Simulation summary

r²SCAN+U+rVV10 predicts that CrTlO3 in Pnma has an energy of formation of -1.63 eV per atom. r2SCAN predicts that Ga3Co2Mn in P4/mmm has an energy of formation of -0.17 eV per atom. r2SCAN predicts that Bi2Ba4O in I4mm has an energy of formation of -1.71 eV per atom. r2SCAN predicts that NbCu2KSe4 in Ama2 has an energy of formation of -0.87 eV per atom.